Ga₂VO₄ (P4₁22, #91) by r2SCAN+U -> shear modulus G 83 GPa, Young's modulus 220 GPa
ZnAl₂GeN₄ (I4̄2m, #121) by AFQMC on cohesion (with the RPA's size correction) -> E_coh (AFQMC) 4.98 eV atom⁻¹, ratio of the correlation contribution to the total cohesive energy 41 %
TiSnSb (Fddd, #70) by PBEsol -> ρ 7.55 g/cm³, signed distance to the hull of all other phases (positive above) -13 meV atom⁻¹, N(E_F) 0.56 per eV per atom
juangodoyite Na₂Cu(CO₃)₂ (P2₁/c, #14) by HSE06 -> computed bandgap 3.7 eV
K₂Zn(SO₄)₂·6H₂O (P2₁/c, #14) by r2SCAN+U+rVV10 -> formation energy per atom -1.4 eV atom⁻¹
ordered CdSiAs₀.₅P₁.₅ (C2, #5) by G0W0 with spin-orbit coupling -> computed bandgap 2.0 eV
Ti5Ge4 (Pnma) by r2SCAN -> volume per atom 16 Å³/atom
Ti₆C₅ (C2/m, #12) by r2SCAN -> volume per atom 11 Å³/atom